Simulation summary

HSE06 run on beta-Si3N4 (P63/m), interstitial C, charge +3, spin 1/2, about Cs symmetry, nucleus: N with 1 C at 1.43 Å and 3 Si at 1.86 to 1.89 Å, 1.43 Å from the atom with the most spin, mean of 2 alike finished: principal ¹⁴N hyperfine value (smallest in size) = 3.11 MHz, principal ¹⁴N hyperfine value (middle in size) = 3.90 MHz, principal ¹⁴N hyperfine value (largest in size) = 13.3 MHz, core-polarization part of the isotropic ¹⁴N hyperfine coupling = -1.88 MHz
HSE06 run on sinoite (disilicon dinitride oxide), pair made of an oxygen vacancy defect and an aluminum atom occupying a silicon lattice site (Vac_O–Al_Si), charge 0, spin 1/2, about C1 symmetry, nucleus: N with 3 Si at 1.71 to 1.74 Å, 1.71 Å from the atom with the most spin, the 2nd highest in isotropic coupling's size of 3 such (remark: this charge is never the stable one) finished: principal ¹⁴N hyperfine value (smallest in size) = 14.4 MHz, principal ¹⁴N hyperfine value (middle in size) = 14.7 MHz, principal ¹⁴N hyperfine value (largest in size) = 26.2 MHz, core-polarization part of the isotropic ¹⁴N hyperfine coupling = -3.55 MHz
HSE06 run on GaN (gallium(III) nitride), pair made of a gallium vacancy defect and a boron atom occupying a gallium lattice site (Vac_Ga–B_Ga), charge 0, spin 3/2, about C1 symmetry, nucleus: N with 1 B at 1.60 Å and 2 Ga at 1.99 to 2.00 Å, with the most spin finished: principal ¹⁴N hyperfine value (smallest in size) = -0.80 MHz, principal ¹⁴N hyperfine value (middle in size) = -1.17 MHz, principal ¹⁴N hyperfine value (largest in size) = 37.9 MHz, core-polarization part of the isotropic ¹⁴N hyperfine coupling = -13.3 MHz
HSE06 run on BN (boron nitride) (F-43m, #216), carbon atom occupying a boron lattice site (C_B), charge 0, spin 1/2, about C3v symmetry, nucleus: N with 3 B at 1.49 Å, 2.04 Å from the atom with the most spin (remark: this charge is never the stable one) finished: principal ¹⁴N hyperfine value (smallest in size) = 67.8 MHz, principal ¹⁴N hyperfine value (middle in size) = 67.8 MHz, principal ¹⁴N hyperfine value (largest in size) = 100 MHz, core-polarization part of the isotropic ¹⁴N hyperfine coupling = -9.67 MHz
HSE06 run on wurtzite AlN (P63mc), Al on N's site, charge +1, spin 3/2, about C3v symmetry, nucleus: N with 4 Al at 1.85 to 1.90 Å, 3.46 Å from the atom with the most spin, mean of 3 alike finished: principal ¹⁴N hyperfine value (smallest in size) = 2.62 MHz, principal ¹⁴N hyperfine value (middle in size) = 2.63 MHz, principal ¹⁴N hyperfine value (largest in size) = 4.67 MHz, core-polarization part of the isotropic ¹⁴N hyperfine coupling = -0.55 MHz
HSE06 run on hafnon (hafnium orthosilicate), pair made of an oxygen vacancy defect and a nitrogen atom occupying an oxygen lattice site (Vac_O–N_O), charge 0, spin 1/2, about Cs symmetry, nucleus: N with 1 Si at 1.63 Å and 2 Hf at 2.11 Å, part of the defect, 1.63 Å from the atom with the most spin (remark: this charge is never the stable one) finished: principal ¹⁴N hyperfine value (smallest in size) = 10.0 MHz, principal ¹⁴N hyperfine value (middle in size) = 10.5 MHz, principal ¹⁴N hyperfine value (largest in size) = 29.7 MHz, core-polarization part of the isotropic ¹⁴N hyperfine coupling = -5.93 MHz
HSE06 run on zinc-blende GaAs (F-43m), N on As's site next to a vacancy of Ga, charge -1, spin 1, about Cs symmetry, nucleus: N with 3 Ga at 1.92 Å, part of the defect, 4.34 Å from the atom with the most spin finished: principal ¹⁴N hyperfine value (smallest in size) = -0.06 MHz, principal ¹⁴N hyperfine value (middle in size) = -0.24 MHz, principal ¹⁴N hyperfine value (largest in size) = 0.43 MHz, core-polarization part of the isotropic ¹⁴N hyperfine coupling = -0.28 MHz